Formula, Symmetry, Case, Theory, Remark, Rhenium Bader net charge at a total defect charge of -1 [e]
Al7BN8, "Cm, monoclinic", "rhenium-on-boron substitution (ReB), alloy with ordered site occupancies", DFT-r2SCAN, this charge state isn't settled, 0.87